Calculated properties

Crystal  System  Method  Remark  Zinc-67 quadrupolar coupling C_Q [MHz]
amorphous InGaZnO4  Zn atom (bonded to 4 O at 1.86 to 2.00 Å), defect-free, quenched sample 2  r²SCAN with semicore states  such values missed their lab check; a learned potential made the glass  -22.8